{"compound": "Cd(OH)(H2O)2-TeH + H2O2 reaction in water (Cd–Te bond oxidation, cluster model of CdTe)", "system": "3 extra explicit H2O, [etchant] = 1 M, multistep oxidation pathway", "method": "LC-ωPBE-D3(BJ)/SMD//B3LYP-D4", "remark": "this method missed its lab check; a structure keeps a stray imaginary mode; includes the metal's uptake of water; the metal may hold too few waters", "Gibbs energy of the sixth intermediate relative to the separated reactants (with the bond whole and a new group other than water on the metal after the oxidant has split, 25 °C) [kJ/mol]": -186.1, "Gibbs energy of the seventh transition state relative to the separated reactants (Cd-O forms and Cd-Te breaks, 25 °C) [kJ/mol]": -153.4, "Gibbs energy of the product complex relative to the separated reactants (25 °C) [kJ/mol]": -170.6}
{"compound": "beta-Si3N4", "system": "H–vacancy defect pair (H_{i}–V_{N}), N site with Si coordination number 3 and average bond distance 1.73 Å, supercell moment 1 μB for charge +1, 0 μB for charge 0, metastable atomic arrangement for charge 0", "method": "r²SCAN", "remark": "one charge is never the lowest (negative U)", "mass-weighted displacement ΔQ between the charge states (+1/0) [amu^½ Å]": 2.64, "largest displacement of an atom between the charge states (+1/0) [Å]": 0.28}
{"compound": "beta-Ga2O3", "space_group": "C2/m", "system": "Al on Ga's site next to Li on Ga's site, charge -1, spin 1/2, on the Ga site with 4 O at a mean 1.84 Å and the Ga site with 6 O at a mean 2.00 Å, about C1 symmetry, nucleus: Al with 6 O at 1.78 to 2.05 Å, part of the defect, 4.31 Å from the atom with the most spin", "method": "PBEsol on HSE06 geometries", "quadrupole coupling eQVzz/h of ²⁷Al [MHz]": -7.29, "net spin on the atom (in its Voronoi cell) [electrons]": 0.000}
{"compound": "W", "space_group": "Pm-3n", "system": "A15 structure, uniaxial tension along [111], all other stress components relaxed", "method": "r²SCAN", "transverse strain (along [1-10], at 15% tensile strain) [%]": -4.5, "transverse strain (along [1-10], at 17.5% tensile strain) [%]": -5.3, "transverse strain (along [1-10], at 20% tensile strain) [%]": -6.1, "transverse strain (along [1-10], at 22.5% tensile strain) [%]": -6.8}
{"compound": "GaSb (space group F-43m) doped with 5.5×10²⁰ cm⁻³ Sn occupying 3.12% of the Sb sublattice", "system": "periodic dopant array, charge state q = 0, cell fixed to the undoped r2SCAN+rVV10 lattice, no SOC", "method": "LAK on r2SCAN geometries", "remark": "not checked against measurements", "shift on doping of the lowest level into which the conduction band edge splits [eV]": 0.044, "spectral weight of the lowest level into which the conduction band edge splits [%]": 88, "shift on doping of the second-lowest level into which the conduction band edge splits [eV]": 0.255, "spectral weight of the second-lowest level into which the conduction band edge splits [%]": 11}
{"compound": "gas-phase HI activation by Co(CH2CHCH2)(CO)2 through oxidative addition to yield CoH(CH2CHCH2)I(CO)2", "method": "CCSD(T)//ωB97X-D3(BJ)", "remark": "the same calculation in ωB97M-V missed its lab check on transition metals' reaction enthalpies; a large T1 diagnostic; a species has a lower, rearranged form; the path may end in a higher isomer of the product", "reaction enthalpy at 298 K [kJ/mol]": -81.7}
{"compound": "H transfer to the surface (SiH3Cl* → SiH2Cl* + H*) on the Si-terminated (112) slab of tetragonal MoSi2 with a preadsorbed F layer of 16.9 atoms nm⁻²", "system": "supercell area of 1.24 nm²", "method": "r2SCAN+rVV10//rev-vdW-DF2", "remark": "the same calculation in rev-vdW-DF2 missed its lab check on clean surfaces' barriers; the surface itself rearranges; the layer has a lower arrangement that the search missed; the layer rearranges into a higher form than its reference, and a lower one may exist; may include a further rebuilding of the surface", "activation barrier from the adsorbed reactant [eV]": 1.66}
{"compound": "hydroxylated monoclinic HfO2(-111), with 2.3 terminal OH and 2.3 bridging OH per nm²", "system": "surface Hf atom (bonded to 6 O, and to S of the adsorbate; 1.6 Å below the adsorbate-free surface's top heavy atom) beside reacted COS (turned into CHO2S (with OH from the slab, on Hf)), coverage 0.76 per nm²", "method": "PBEsol ΔSCF on r2SCAN+rVV10 geometries", "remark": "its lab check passed, but had no case like this; other products may be lower; less sure for a transition metal in a compound", "core-level Hf 4f7/2 binding-energy shift (relative to the substrate's own line) [eV]": 0.16}